## CFN (space group Pmmn), at 1.5 GPa
rVV10 results
electron effective mass m*: 0.67 m_0

## rhombohedral C$_3$I$_3$N$_3$ (space group R-3c, No. 167)
HSE06+D3 results
electron effective mass m*: 1.38 m_0

## K4Au2PBi (space group Amm2), -2% uniaxial strain along [100]
LMBJ results
electron effective mass m*: 0.42 m_0

## Bi4STe5 (space group Cm), +1.5% shear strain between [010] and [001]
r²SCAN+D3(BJ) results
electron effective mass m*: 0.17 m_0

## triclinic C$_{28}$H$_{12}$F$_4$N$_4$O$_2$S$_2$ (space group P-1, No. 2), under 3 GPa
HSE06+D3(BJ) results
remark: doubtful
electron effective mass m*: 1.28 m_0

## rhombohedral CsKInBi (space group R3m, No. 160), under 2 GPa
LAK results
electron effective mass m*: 0.46 m_0

## K2TaNbO6 (space group Cm)
WC results
electron effective mass m*: 0.54 m_0

## cubic perovskite KYbF3 (space group Pm-3m)
GGA-PBEsol results
electron effective mass m*: 0.52 m_0